DFT results

Calculations on a sheet of 1T-TaS2 (P-3m1) (1 layer) with PBE+D3(BJ) yield a cleavage energy of 0.59 J m⁻².
With SevenNet-l3i5+D3(BJ) (machine-learned potential), we obtain for a two-dimensional structure of BiSbSe2Te (#166) (thickness of 2 layers) a cleavage energy of 0.40 J m⁻².
Calculations on a two-dimensional structure of 2H-WSSe (thickness of 4 layers) with PET-OMat-S+D3(BJ) (machine-learned potential) yield a cleavage energy of 0.59 J m⁻².
With rev-vdW-DF2, we obtain for a two-dimensional structure of SnPbO2 (#99) (1L) a cleavage energy of 0.44 J m⁻².